DFT results

Crystal & Case & Functional & ²⁷Al C$_Q$ [MHz] & Voronoi spin population of the atom [electrons] \\
\hline
aluminum nitride (AlN) & C-C pair (C$_\text{N}$–C$_\text{N}$), charge -1, spin 1/2, about Cs symmetry, nucleus: Al with 2 N at 1.89 Å and 2 C at 1.94 to 1.97 Å, 1.97 Å from the atom with the most spin & r2SCAN on HSE06 geometries & -3.98 & 0.036 \\